HSE06 gives monoclinic InFeTa2O8 (space group No. 8) (remark: doubtful: two programs disagree under PBEsol) a theoretical band-gap energy of 3.4 eV.
PBEsol gives Ti2GaC MAX phase (space group No. 194) (+1.2% uniaxial strain parallel to [0001]) a theoretical band-gap energy of 0.0 eV.